Simulation summary

Crystal & Symmetry & Method & Formation energy [eV atom⁻¹] \\
\hline
tetragonal Ge$_2$CdBi$_2$ & I4/mmm, #139 & PBEsol & 0.17 \\